Calculated properties

Compound & Space group & Functional & Formation energy referenced to the P4/mmm phases of Cs5AgO2Te and Cs5AuO2Te [meV atom⁻¹] \\
\hline
Cs10AgAuO4Te2 & #139 & r2SCAN & 0.178 \\